DFT results

According to r²SCAN, a neutral hydrogen interstitial defect in TiV5Sb2 (space group P-4m2) (32-atom cell) has a density of states within about 0.4 eV of the Fermi level of 0.894 states/eV per atom. According to r²SCAN+SOC, a neutral zirconium interstitial in Zr2Zn3 (space group P4/mbm) (30-atom cell) has a density of states within about 0.4 eV of the Fermi level of 0.611 states/eV per atom. According to r²SCAN, Au2CuSn3 (space group C2/m) has a density of states within about 0.4 eV of the Fermi level of 0.351 states/eV per atom. According to GGA-PBEsol, Mn substituting for Co (site 2 of 2) in Co2NiCuAl4 (space group P4mm) (1 in 8) has a density of states within about 0.4 eV of the Fermi level of 0.452 states/eV per atom. At the LDA level, aluminum on the silicon site in anticotunnite Mg2Si (1 in 16) shows a density of states within about 0.4 eV of the Fermi level of 0.267 states/eV per atom. According to r²SCAN+rVV10, Sn substituting for V in VTe2 (space group P-3m1) (1 in 9) has a density of states within about 0.4 eV of the Fermi level of 0.679 states/eV per atom, a spin polarisation near the Fermi level of 48.36 %, a net spin moment of the cell of 11.97 μB and a largest spin moment on one atom of 1.832 μB. At the r²SCAN level, Pd3Pb (space group R-3m) shows a density of states within about 0.4 eV of the Fermi level of 0.441 states/eV per atom. At the vdW-DF3-opt2 level, Mo4MgAl19 (space group C2) (far pair) shows a density of states within about 0.4 eV of the Fermi level of 0.238 states/eV per atom. According to HSE06, a neutral Al vacancy (14-fold site) in YbCu4Al8 (space group Immm) (26-atom cell) has a density of states within about 0.4 eV of the Fermi level of 0.219 states/eV per atom. According to GGA-PBEsol, La2Pt4CuSi3 (space group C222) has a density of states within about 0.4 eV of the Fermi level of 0.543 states/eV per atom. At the HSE06 level, a neutral lanthanum monovacancy (next to 1 As, 3 S and 2 Sn) in La4SnAsS2 (space group P2/m) (32-atom cell) shows a density of states within about 0.4 eV of the Fermi level of 0.260 states/eV per atom. At the LDA level, lead on the indium site in Ca5In (space group P4/mmm) (1 in 4) shows a density of states within about 0.4 eV of the Fermi level of 0.975 states/eV per atom.